Calculated properties

1. SiGe in P21: DFT (PBE) (remark: doubtful: it includes the strain energy of another functional's geometry) energy of mixing from Ge and Si in the P43212 structure 32.73 meV/atom
2. Si3Ge in C2: MACE-MPA-0 (machine-learned potential) energy of mixing from Ge and Si in the P43212 structure 28.58 meV/atom